First-principles data

| formula | system | method | remark | result |
|---|---|---|---|---|
| SiO₂-covered Si(110) | O atom (bonded to 2 Si at 1.62 to 1.66 Å with an angle of 142°; 3.3 Å from the defect's centre; 0.9 Å into the amorphous SiO2 from the interface) at a Si dangling bond (backed by three Si, a centre of the Pb family) (charge 0; spin moment 1 μB; 0.8 Å into the Si from the interface) in a stack | PBEsol ΔSCF on HSE06 geometries | atoms' shifts narrowly missed their lab check; one small model of the interface | initial-state part of the O 1s shift (relative to the same atom without the defect) 0.00 eV; final-state (screening) part of the O 1s shift (relative to the same atom without the defect) -0.01 eV |
| cubic diamond (carbon) | oxygen–boron complex (O_C–B_C), charge +1, atom: O with 3 C at 1.63 Å and 1 B at 1.69 Å, part of the defect | r2SCAN ΔSCF | such values missed their lab check | initial-state part of the O 1s shift (relative to interstitial O at charge 0) 5.73 eV |
| hydroxylated hexagonal La₂O₃(0001) (10.0 OH/nm²) | surface O atom (bonded to 4 La; 2.4 Å below the surface's top heavy atom; one of 5 alike) | r2SCAN ΔSCF on r2SCAN+rVV10 geometries | its lab check passed, but had no case like this; one of several forms of this termination; the surface is metastable, as it has a lower form; the substrate's O line converged slowly | initial-state part of the O 1s shift (relative to the substrate's own line) -0.13 eV |
| hydroxylated monoclinic ZrO2(-111), with 4.5 bridging OH per nm² | surface O atom (bonded to H, and to Cl of the adsorbate; donating an H bond to O; 1.2 Å above the adsorbate-free surface's top heavy atom) beside reacted Cl2 (split into Cl (on Zr) and ClHO (with OH from the slab, on Zr)), coverage 0.75 per nm² | r2SCAN ΔSCF on r2SCAN+rVV10 geometries | its lab check passed, but had no case like this; other products may be lower | initial-state part of the O 1s shift (relative to the substrate's own line) 1.99 eV |
| p(2×2) asymmetric-dimer reconstruction of clean Si(100) | O atom (bonded to N, and to Si of the surface) of intact adsorbed Co(CO)3(NO), coverage = 0.85/nm2 | r2SCAN ΔSCF on r2SCAN+rVV10 geometries | not checked against measurements | initial-state part of the O 1s shift (relative to O bonded to N in gaseous Co(CO)3(NO)) -2.06 eV |
| hydroxylated α-Al₂O₃(0001) (15.3 bridging OH/nm²) | O atom (bonded to W) of intact adsorbed WOF4, coverage = 0.73/nm2 | r2SCAN ΔSCF on r2SCAN+rVV10 geometries | its lab check passed, but had no case like this | initial-state part of the O 1s shift (relative to the substrate's own line) 2.99 eV |
| α-cristobalite SiO2(101) with 4.9 single silanols per nm² | O atom (in C6H18N3O3Sn; bonded to H and O; donating an H bond to O) of the adsorbed product of the step O-Sn(NMe2)3* + O3 → O-Sn(NMe2)2(NMeCH2-OOOH)* (earlier: Sn(NMe2)4 binds at O-H and loses NMe2 as HNMe2), coverage 0.61 per nm² | r2SCAN ΔSCF on r2SCAN+rVV10 geometries | not checked against measurements; the product may have lower forms | initial-state part of the O 1s shift (relative to O bonded to O in gaseous O3) -1.00 eV |
| monoclinic HfO₂(001)/amorphous SiO₂ stack | O atom (bonded to 1 Si at 1.64 Å and 2 Hf at 2.15 to 2.19 Å; 2.4 Å from the defect's centre; 0.2 Å into the amorphous SiO2 from the interface) at an O vacancy (charge -1; spin moment 1 μB; 0.5 Å into the monoclinic HfO2 from the interface) in a stack | PBEsol ΔSCF on HSE06 geometries | atoms' shifts narrowly missed their lab check; one small model of the interface; includes this model's interface dipole | initial-state part of the O 1s shift (relative to the mean line inside the monoclinic HfO2 without the defect) -0.15 eV; final-state (screening) part of the O 1s shift (relative to the mean line inside the monoclinic HfO2 without the defect) 0.58 eV |
| clean Rh(111) | O atom (in C4MoO4; bonded to C; O-C 1.14 Å; one of 2 alike) of reacted Mo(CO)6 (split into C4MoO4 (on Rh) and 2 × CO (on Rh)), coverage = 1.01/nm2 | r2SCAN ΔSCF on r2SCAN+rVV10 geometries | not checked against measurements; other products may be lower | initial-state part of the O 1s shift (relative to O bonded to C in gaseous hexacarbonylmolybdenum, after adding the adsorbate-free surface's work function) -0.64 eV |
| non-crystalline HfO₂ carrying 6.7 OH per nm² of surface | O atom (bonded to H and O; accepting an H bond from O, donating an H bond to O) of intact adsorbed H2O2, coverage = 0.84/nm2 | r2SCAN ΔSCF on r2SCAN+rVV10 geometries | its lab check passed, but had no case like this; one small patch, and a learned potential made the glass | initial-state part of the O 1s shift (relative to the substrate's own line) 2.38 eV |